Simulation summary

r2SCAN+rVV10//rev-vdW-DF2 gives the reaction Rh(CH2CHCCH2)* → Rh* + CH2CHCCH2* on Rh(111) (remark: the same calculation in rev-vdW-DF2 missed its lab check; the saddle has no imaginary mode on a rigid slab; the slab's lower magnetic state isn't used) an ETS − EIS, with the adsorbed reactant as initial state of 0.35 eV.
HSE06 predicts that the carbon–hydrogen complex (C_{O}–Hᵢ) in monoclinic ZrO₂ (charge 0, spin 1/2, on the O site with 3 Zr at a mean 2.09 Å, about C1 symmetry, nucleus: O with 3 Zr at 2.06 to 2.16 Å, 2.9 Å from the atom with the most spin) (remark: this charge is never the stable one) has a local p-channel spin population (PAW-sphere projection) of 0.021 electrons.
r2SCAN gives the 24 Zn atoms in a-InGaZnO₄ (cooling rate 270 K/ps) (non-defective cell, melt-quench realization 4) (remark: not checked against measurements; a learned potential made the glass) an average initial-state chemical shift in Zn 1s binding energy for the 17 sites that are 4-fold coordinated by oxygen, referenced to the mean over all zinc sites of 0.09 eV and an average initial-state chemical shift in Zn 1s binding energy for the 5 sites that are 5-fold coordinated by oxygen, referenced to the mean over all zinc sites of -0.29 eV.
ωB97X-D3(BJ) predicts that the gas-phase reaction HfCpCl3 + SiH(OSiH3)3 → HfHCpCl2 + SiCl(OSiH3)3 (second reactant: a molecular model of a hydride; surface modeled: silica) has a d(Hf-Cl) for the reacting bond of reactant 1 of 2.35 Å, a Mayer bond order of the reacting Hf-Cl bond in the first reactant of 1.10, a q_Hirshfeld(Hf) in the first reactant of 0.56 e, a Si–H bond length (reacting bond, second reactant) of 1.47 Å, a MBO of the reacting Si–H bond in reactant 2 of 0.97 and a reaction-site Si charge in the second reactant from Hirshfeld population analysis of 0.56 e.
rev-vdW-DF2 + harmonic transition-state theory predicts that outward diffusion of H at the ferromagnetic Co(0001) surface (θ_H = 2.1 atoms/nm², lowest minimum 2.15–4.3 Å deep → lowest subsurface minimum ≤ 2.15 Å deep, tunneling excluded) has a log₁₀ k (T = 200 °C, k in s⁻¹) of 5.5, a log₁₀ k (T = 300 °C, k in s⁻¹) of 6.9 and a log₁₀ k (T = 400 °C, k in s⁻¹) of 7.8.
PBE0-D3(BJ)//ωB97X-D3(BJ) gives gaseous GaClI2 (name: chlorodiiodogallium) a VIE of 9.58 eV.
r2SCAN predicts that an N atom (bonded to 1 Al at 1.76 Å and 4 Ta at 2.13 to 2.33 Å; 0.7 Å outside the electrode's outer plane) in a stack of TaN(001)–amorphous Al₂O₃–TaN(001) junction (remark: one small model of the interface; the stack has a lower, rebuilt form) has a Bader atomic charge QB(N) in the electronic ground state of -1.93 e.
PBEsol on r2SCAN+rVV10 geometries predicts that a shorted capacitor of polar (Pca21) Hf0.5Zr0.5O2 (111) between Ru(0001) electrodes (6 cation planes thick, ordered alloy, hcp Ru strained to fit the film, abrupt single-domain model, polarization counted from cubic fluorite, with 1/4 O removed for each outermost cation at its top interface, at the bottom electrode) (remark: the same calculation in r2SCAN+rVV10 missed its lab check; includes any change in the interface's bonding) has a Φn(P away from electrode) − Φn(P toward electrode) of -0.22 eV.
ωB97M-V//ωB97X-D3(BJ) gives the gas-phase ligand exchange Rh(acac)3 + AlH3 → RhH(acac)2 + AlH2(acac) (acac: acetylacetonate) (remark: not checked against measurements) an activation enthalpy ΔH‡ at 298 K for the singlet pathway from isolated reactants of 34.2 kJ/mol.
scalar-relativistic r2SCAN predicts that an isolated neutral Mo–Mo atom pair (lowest-lying state found, measured from the free-atom dissociation limit) (remark: not checked against measurements) has an interaction potential at an internuclear distance of 1.3 Å of 33.85 eV, an interaction potential at an internuclear distance of 1.4 Å of 17.63 eV, an interaction potential at an internuclear distance of 1.5 Å of 7.981 eV, an interaction potential at an internuclear distance of 1.6 Å of 2.481 eV, an interaction potential at an internuclear distance of 1.8 Å of -1.771 eV and an interaction potential at an internuclear distance of 2 Å of -2.499 eV.
HSE06 gives a boron interstitial (Bᵢ) in baddeleyite-type HfO₂ (spin-polarized, total moment 0 μB at charge state +3 and 1 μB at charge state +2, not the lowest-energy structure but a metastable one at charge state +3) (remark: one charge is never the lowest (negative U); the host also self-traps holes; such barriers missed their lab check, and real ones can be far lower) a ΔEb for hole capture, q = +2 (classical, from potential energy curves along the configuration coordinate) of 0.75 eV.
r2SCAN predicts that an O atom (neighbours Zn at 1.88 Å (which has 4 O), In at 2.05 Å (4 O), In at 2.17 Å (6 O); 2.76 Å from the defect) at interstitial H (charge -1; as H on metal; nearest metals In at 2.0 Å, In at 2.0 Å, In at 2.3 Å, Zn at 3.0 Å and Zn at 3.0 Å) in non-crystalline In–Ga–Zn oxide with [In]:[Ga]:[Zn] = 4:2:3 (remark: such values missed their lab check; a learned potential made the glass; usually not the lowest form at this charge; includes a lasting rearrangement of the glass) has a C_Q (e²qQ/h) of ¹⁷O of 3.37 MHz and an asymmetry parameter η of the electric field gradient tensor of 0.32.